DFT results

We ran DFT-PBEsol on Cs2K3AuO2Te (P-4m2) and found that its calculated lowest direct band-gap energy E_dir is 1.411 eV.
We ran DFT-PBEsol on ZrNb2C2 (Immm) and found that its ΔEf is -0.72 eV per atom.
We ran hybrid DFT (HSE06) on CdPb3SSe3 (Imm2, orthorhombic) (Imm2 ordering, 50% unlike pairs) and found that its optical absorption threshold at 10 per micron is 1.984 eV, its R(589 nm) is 42.08 %, its index of refraction at 589 nm is 4.606, its optical extinction coefficient at a wavelength of 589 nm is 0.617, its index of refraction at 193 nm is 1.036 and its optical extinction coefficient at a wavelength of 193 nm is 1.757.
We ran DFT (r2SCAN) on CrB-type niobium monoboride and found that its R(589 nm) is 53.28 %, its index of refraction at 589 nm is 3.187, its optical extinction coefficient at a wavelength of 589 nm is 3.123, its index of refraction at 193 nm is 1.829 and its optical extinction coefficient at a wavelength of 193 nm is 2.292.